MS0 predicts that LiRhSe₂ [R-3m] has a m_h* (harmonic average over directions) of 1.883 m0 and a median photon energy hν for optical transitions of 3.041 eV.
PBEsol gives KSrSb [P6₃/mmc] a m_h* (harmonic average over directions) of 0.138 m0, a G_H of 17.58 GPa, a Hill-averaged Young's modulus of 43.31 GPa, a C11 of 52.22 GPa and a C12 of 22.74 GPa.
PBEsol predicts that Pb₃Cd₂S₃Te₂ [R3m] has a m_h* (harmonic average over directions) of 0.479 m0.
r2SCAN predicts that Ba₂PdSe [R-3m] has a m_h* (harmonic average over directions) of 0.450 m0.
PBEsol gives MgZn6Te7 [R3m] a m_h* (harmonic average over directions) of 0.223 m0, a G_H of 21.19 GPa, a Hill-averaged Young's modulus of 55.37 GPa, a C11 of 81.24 GPa and a C12 of 32.94 GPa.
LDA predicts that Br4ICl3 [Imm2] (remark: doubtful) has a m_h* (harmonic average over directions) of 1.401 m0.
PBEsol predicts that strontium metaborate [Cccm] has a m_h* (harmonic average over directions) of 2.171 m0, a G_H of 56.34 GPa, a Hill-averaged Young's modulus of 142.6 GPa, an isotropic Poisson ratio (VRH) of 0.266 and a v_L (polycrystal) of 6.759 km s⁻¹.
PBEsol gives CaAg2SiS4 [I222] a m_h* (harmonic average over directions) of 0.349 m0, a G_H of 14.21 GPa, a Hill-averaged Young's modulus of 39.17 GPa, a maximum phonon frequency at Γ (simulation cell) of 504.3 1/cm, an isotropic Poisson ratio (VRH) of 0.378 and a v_L (polycrystal) of 4.159 km s⁻¹.
GFN1-xTB (tight binding) gives SnSi₅C₆ [P3m1] a m_h* (harmonic average over directions) of 1.193 m0, a G_H of 124.3 GPa, a Hill-averaged Young's modulus of 309.1 GPa, a C11 of 397.9 GPa and a C12 of 129.0 GPa.
WC gives calcite-type magnesium carbonate (+1.5% equibiaxial strain in (0001), other strain components zero) a m_h* (harmonic average over directions) of 3.098 m0, a total energy per atom referenced to zero strain of 4.192 meV atom⁻¹ and a mean biaxial stress (tension positive) of 4.574 GPa.
r2SCAN+D3(BJ) gives AlCrO₂Cl₂ [Pmm2] (remark: doubtful) a m_h* (harmonic average over directions) of 1.202 m0.
SCAN+rVV10 predicts that InGaSSe [C2/m] has a m_h* (harmonic average over directions) of 0.420 m0.